Computed values

r2SCAN ΔSCF on r2SCAN+rVV10 geometries predicts that a surface Hf atom (bonded to 6 O, and to Cl of the adsorbate; 1.3 Å below the adsorbate-free surface's top heavy atom; one of 3 alike) beside the adsorbed product of the step TiCl3* → TiCl2* + Cl* (earlier: TiCl4 dissociates at its bond to Cl) on HfO2(-111) (monoclinic, clean surface) (coverage 0.76 per nm²) (remark: its lab check passed, but had no case like this; the product may have lower forms; less sure for a transition metal in a compound) has a Hf 4f7/2 relative binding energy (substrate line set to zero) of 0.28 eV, a Hf 4f7/2 initial-state shift vs. the substrate line of 0.25 eV and a core-hole screening contribution to the Hf 4f7/2 BE shift relative to the substrate signal of 0.03 eV.